{"formula": "substitutional F at the Ni site 1.4 Å below the Al-terminated NiAl(100) surface", "case": "F shifts off the site during geometry optimization", "xc": "r2SCAN+rVV10 on rescaled rev-vdW-DF2 geometries", "remark": "the same calculation in rev-vdW-DF2 missed its lab check on pure metals; the clean slab may be magnetic; metastable, as the impurity lies over 1 eV lower away from the site", "formation energy of substitutional F on the Ni site, with μ_F from gas-phase HF − ½ H2 and μ_Ni from ferromagnetic bulk Ni [eV]": 1.57}